DFT results

## ZrAuAl2 (space group P4/mmm), neutral Al-on-Au antisite, 32-atom cell, from the pure elements
DFT-HSE06 results
remark: doubtful: it includes the strain energy of another functional's geometry
ΔE<sub>f</sub>: -0.2 eV

## MnS<sub>2</sub>, 2D sheet
mBEEF results
ionization potential (IP): 6.3 eV

## NbSn5 (space group Pmma)
optB88-vdW results
D(E) averaged from about 0.4 eV below to about 0.4 eV above E<sub>F</sub>: 0.489 states/eV per atom

## PdSn6Bi2 (space group P31m), Cd substituting for Bi, 1 in 6
DFT-PBEsol results
D(E) averaged from about 0.4 eV below to about 0.4 eV above E<sub>F</sub>: 0.439 states/eV per atom